First-principles data

* amorphous-phase InGaZnO₄, Ga atom (bonded to 5 O; to 4 O without the defect; 2.40 Å from the defect) at interstitial H (charge -1; as a hydroxyl; nearest metals Ga at 2.3 Å, Ga at 2.4 Å, Zn at 2.4 Å, In at 2.6 Å and Zn at 2.7 Å): LAK on r2SCAN geometries (remark: such values missed their lab check; a learned potential made the glass; it may ionize in a larger cell; metals trap two of the electrons, and in HSE06 such forms are almost never as stable as charge +1; includes a lasting rearrangement of the glass) nuclear quadrupole coupling constant C_Q of ⁷¹Ga -13.3 MHz